Computed values

Crystal	Symmetry	Method	Remark	Energy of formation [eV/atom]
Ba8GaFe3Se4	Cm, #8	PBEsol	-	-0.80
LuZnSn2	P4/nmm, #129	LDA	doubtful: it includes the strain energy of another functional's geometry	-0.42
Ni3Cu2Ga	P-3m1, #164	PBEsol	-	-0.18
ordered Pb2SnTe2.5Se0.5	C2/m, #12	HSE06	-	-0.42
Sc3BiS6	P21/m, #11	LDA	doubtful: it includes the strain energy of another functional's geometry	-1.65
AuAgCu2	Pmmm, #47	r2SCAN	-	0.02
CaPdCuZn	R3m, #160	HSE06	doubtful: it includes the strain energy of another functional's geometry	-0.46
Ga2SSe2	Cm, #8	r2SCAN	-	-0.73
Ni2PdSn4	P1	r2SCAN	-	-0.25
RhMoO5	Pmma, #51	PBEsol	-	-1.34
SrZn2F6	C2/m, #12	LDA	-	-3.16
WTiO4	P21, #4	PBEsol	-	-2.45